r²SCAN predicts that a Zn atom (bonded to 4 O at 1.92 to 2.10 Å) in amorphous In-Zn-O with In:Zn = 1:5 (non-defective cell, melt-quench realization 4) (remark: such values missed their lab check; a learned potential made the glass; the sign means little, as η is near 1) has a ⁶⁷Zn quadrupole coupling constant (C_Q) of 20.7 MHz and an electric-field-gradient (EFG) asymmetry η of 0.90.
r²SCAN gives a Zn atom (neighbours O at 1.92, 1.96, 2.05 and 2.13 Å; nearest metal Zn at 2.59 Å; 3.98 Å from the defect) at interstitial H (charge +1; as a hydroxyl; nearest metals Zn at 2.3 Å, Zn at 2.4 Å, Ga at 2.5 Å, Zn at 2.6 Å and Ga at 2.7 Å) in amorphous In-Ga-Zn oxide (In:Ga:Zn = 1:3:6) (remark: such values missed their lab check; a learned potential made the glass; the sign means little, as η is near 1) a ⁶⁷Zn quadrupole coupling constant (C_Q) of 21.6 MHz and an electric-field-gradient (EFG) asymmetry η of 0.94.